## orthorhombic Ca₂O₄Sn in Pbam, +3% equibiaxial strain in (001)
HISS results
remark: without LO-TO splitting
highest Γ-point phonon frequency: 635 cm⁻¹

## Cd7Se4Te3 in R3m
DFT-r2SCAN results
formation energy per atom: -0.53 eV/atom

## orthorhombic AsBa₄Br₅ in Immm
AM05 results
hole effective mass (harmonic mean over directions): 2.401 m₀

## rhombohedral CSi₃Sn₆ in R3m
PET-OMAD-S (machine-learned potential) results
remark: without LO-TO splitting
highest Γ-point phonon frequency: 704 cm⁻¹

## Ti4VPd3 in P4/mmm
HISS results
density of electronic states g(E) within roughly 0.2 eV on either side of the Fermi level: 0.732 states/eV per atom

## tetragonal AgTaTiW in P4mm
DFT-PBEsol results
density of electronic states g(E) within roughly 0.2 eV on either side of the Fermi level: 0.962 states/eV per atom
⟨v_F⟩: 3.339 10⁵ m/s
Voigt–Reuss–Hill shear modulus: 51.40 GPa
polycrystalline Young's modulus (Hill): 140.6 GPa
c11: 262.9 GPa
c12: 169.1 GPa

## hexagonal NY in P6₃/mmc
optB88-vdW results
theoretical band gap E_g: 0.76 eV
experimental value: NY (Fm-3m): band gap 1.5 eV

## Ga2B2As2PSb in P2
DFT-r2SCAN results
formation energy per atom: -0.01 eV/atom